First-principles data

magnesium titanium gallium carbide (MgTi₄GaC₂) (P6̄m2, #187) | r²SCAN | Ga NQCC (absolute value) 66.2 MHz | highest NQR transition frequency for Ga 33.1 MHz | principal component of the electric field gradient at the carbon site 0.25 ×10²¹ V/m² | C quadrupolar asymmetry parameter η_Q 0.00
palladium germanide (PdGe₂) (Pnnm, #58) | r²SCAN | Ge NQCC (absolute value) 47.2 MHz | highest NQR transition frequency for Ge 7.61 MHz
GdYCu₂O₂S₂ (P4mm, #99) | r²SCAN | O NQCC (absolute value) 0.738 MHz | highest NQR transition frequency for O 0.220 MHz
cesium mercury indium chloride (Cs₂HgIn₂Cl₆) (P1̄, #2) | r²SCAN+rVV10 | In NQCC (absolute value) 292 MHz | highest NQR transition frequency for In 48.4 MHz
K₃TmSb₂O₆ (P3̄m1, #164) | r²SCAN | O NQCC (absolute value) 4.73 MHz | highest NQR transition frequency for O 1.41 MHz
C₂H₁₄N₂O₆P₂ (P2₁/c, #14) | r²SCAN+rVV10 | N NQCC (absolute value) 1.43 MHz | highest NQR transition frequency for N 1.10 MHz
Al₂SbAs (P4̄m2, #115) | r²SCAN+rVV10 | Sb NQCC (absolute value) 52.6 MHz | highest NQR transition frequency for Sb 15.8 MHz | principal component of the electric field gradient at the arsenic site -2.72 ×10²¹ V/m² | As quadrupolar asymmetry parameter η_Q 0.00 | As NQCC (absolute value) 20.5 MHz | highest NQR transition frequency for As 10.2 MHz
Ni4Al3Ge (R3) | r²SCAN | Ge NQCC (absolute value) 33.8 MHz | highest NQR transition frequency for Ge 5.64 MHz
Ca2Sc2Ge2O (I4/mmm) | r²SCAN | Sc NQCC (absolute value) 13.9 MHz | highest NQR transition frequency for Sc 2.91 MHz | principal component of the electric field gradient at the germanium site -1.71 ×10²¹ V/m² | Ge quadrupolar asymmetry parameter η_Q 0.00 | Ge NQCC (absolute value) 8.08 MHz | highest NQR transition frequency for Ge 1.35 MHz
rubidium zinc manganese fluoride (Rb₃ZnMn₂F₉) (P3̄m1, #164) | r²SCAN+U | Mn NQCC (absolute value) 0.593 MHz | highest NQR transition frequency for Mn 0.178 MHz
titanium cobalt aluminum boride (Ti₂Co₅AlB₂) (P4/mbm, #127) | r²SCAN | Al NQCC (absolute value) 1.88 MHz | highest NQR transition frequency for Al 0.564 MHz | principal component of the electric field gradient at the boron site -0.25 ×10²¹ V/m² | B quadrupolar asymmetry parameter η_Q 0.65 | B NQCC (absolute value) 0.245 MHz | highest NQR transition frequency for B 0.131 MHz
MnIn2TiO6 (R3) | r²SCAN+U | Ti NQCC (absolute value) 11.2 MHz | highest NQR transition frequency for Ti 2.41 MHz
bismuth copper iridium oxide (Bi₂CuIrO₈) (Cmmm, #65) | r²SCAN+U | Cu NQCC (absolute value) 91.5 MHz | highest NQR transition frequency for Cu 48.0 MHz
C7H5MgNO5 (P21/c) | r²SCAN+rVV10 | Mg NQCC (absolute value) 2.05 MHz | highest NQR transition frequency for Mg 0.575 MHz
Na2TiSi4O11 (I4/m) | r²SCAN | Ti NQCC (absolute value) 28.6 MHz | highest NQR transition frequency for Ti 6.12 MHz | principal component of the electric field gradient at the silicon site -2.82 ×10²¹ V/m² | Si quadrupolar asymmetry parameter η_Q 0.31
rubidium sodium ruthenium oxide (RbNaRu₂O₈) (P2/c, #13) | r²SCAN | Na NQCC (absolute value) 2.48 MHz | highest NQR transition frequency for Na 1.29 MHz | principal component of the electric field gradient at the ruthenium site -10.9 ×10²¹ V/m² | Ru quadrupolar asymmetry parameter η_Q 0.42 | Ru NQCC (absolute value) 122 MHz | highest NQR transition frequency for Ru 35.4 MHz
intermetallic V₆AuAl (Pm3̄, #200) | r²SCAN | Al NQCC (absolute value) 1.20 MHz | highest NQR transition frequency for Al 0.360 MHz
barium ruthenium phosphide (BaRu₂P₂) (I4/mmm, #139) | r²SCAN | Ru NQCC (absolute value) 64.9 MHz | highest NQR transition frequency for Ru 19.5 MHz | principal component of the electric field gradient at the phosphorus site -1.32 ×10²¹ V/m² | P quadrupolar asymmetry parameter η_Q 0.00
intermetallic CaIrInGa (Cmc2₁, #36) | r²SCAN | In NQCC (absolute value) 184 MHz | highest NQR transition frequency for In 30.7 MHz | principal component of the electric field gradient at the gallium site 8.44 ×10²¹ V/m² | Ga quadrupolar asymmetry parameter η_Q 0.03 | Ga NQCC (absolute value) 34.9 MHz | highest NQR transition frequency for Ga 17.5 MHz
lithium lanthanum oxide (LiLaO₂) (P2₁/c, #14) | r²SCAN | La NQCC (absolute value) 36.9 MHz | highest NQR transition frequency for La 7.17 MHz
Ca2Pd4Sn3Ge (P-4m2) | r²SCAN | Ge NQCC (absolute value) 35.7 MHz | highest NQR transition frequency for Ge 5.96 MHz
lanthanum manganese antimonide (LaMnSb₃) (Pbcm, #57) | r²SCAN+rVV10 | Mn NQCC (absolute value) 2.41 MHz | highest NQR transition frequency for Mn 0.671 MHz
TiMo (Cmmm) | r²SCAN | Mo NQCC (absolute value) 5.32 MHz | highest NQR transition frequency for Mo 1.47 MHz
CaAu4Ge2 (C2/m) | r²SCAN | Ge NQCC (absolute value) 26.0 MHz | highest NQR transition frequency for Ge 4.20 MHz
silver nickel manganese oxide (Ag₂NiMnO₄) (P2/m, #10) | r²SCAN+U | Mn NQCC (absolute value) 39.0 MHz | highest NQR transition frequency for Mn 10.8 MHz
MnGeAsO (P4/nmm) | r²SCAN+rVV10 | Ge NQCC (absolute value) 44.4 MHz | highest NQR transition frequency for Ge 7.40 MHz | principal component of the electric field gradient at the arsenic site -3.72 ×10²¹ V/m² | As quadrupolar asymmetry parameter η_Q 0.00 | As NQCC (absolute value) 28.0 MHz | highest NQR transition frequency for As 14.0 MHz
intermetallic SrPd₃Ga₂ (P6/mmm, #191) | r²SCAN | Pd NQCC (absolute value) 90.2 MHz | highest NQR transition frequency for Pd 25.7 MHz | principal component of the electric field gradient at the gallium site -7.50 ×10²¹ V/m² | Ga quadrupolar asymmetry parameter η_Q 0.00 | Ga NQCC (absolute value) 31.0 MHz | highest NQR transition frequency for Ga 15.5 MHz
barium gold gallium germanide (BaAu₂GaGe) (P4/nmm, #129) | r²SCAN | Ga NQCC (absolute value) 7.47 MHz | highest NQR transition frequency for Ga 3.74 MHz | principal component of the electric field gradient at the germanium site 3.31 ×10²¹ V/m² | Ge quadrupolar asymmetry parameter η_Q 0.00 | Ge NQCC (absolute value) 15.7 MHz | highest NQR transition frequency for Ge 2.62 MHz
TaNbW (C2/m) | r²SCAN | Nb NQCC (absolute value) 10.7 MHz | highest NQR transition frequency for Nb 1.77 MHz | principal component of the electric field gradient at the tungsten site 0.99 ×10²¹ V/m² | W quadrupolar asymmetry parameter η_Q 0.34
CoZnSn (Cmcm) | r²SCAN | Zn NQCC (absolute value) 26.1 MHz | highest NQR transition frequency for Zn 7.68 MHz | principal component of the electric field gradient at the tin site -9.75 ×10²¹ V/m² | Sn quadrupolar asymmetry parameter η_Q 0.13
intermetallic ScZrCr₄ (I4̄m2, #119) | r²SCAN | Zr NQCC (absolute value) 20.1 MHz | highest NQR transition frequency for Zr 6.02 MHz | principal component of the electric field gradient at the chromium site 2.59 ×10²¹ V/m² | Cr quadrupolar asymmetry parameter η_Q 0.67 | Cr NQCC (absolute value) 9.41 MHz | highest NQR transition frequency for Cr 5.05 MHz
potassium strontium indium chloride (KSrInCl₆) (P3̄1c, #163) | r²SCAN+rVV10 | Sr NQCC (absolute value) 24.7 MHz | highest NQR transition frequency for Sr 4.11 MHz | principal component of the electric field gradient at the indium site -0.011 ×10²¹ V/m² | In quadrupolar asymmetry parameter η_Q 0.00 | In NQCC (absolute value) 0.201 MHz | highest NQR transition frequency for In 0.034 MHz